| compound | space group | method | compression modulus [GPa] |
|---|---|---|---|
| BiMgNa | P4/nmm, #129 | PBEsol+D3(BJ)-ATM | 29 |